DFT results

At the HSE06 level, Ga6As4PSb (space group P1) shows a mixing energy relative to Ga₆P₅Sb and Ga₆As₅Sb in the Cm structure of 7.785 meV/atom.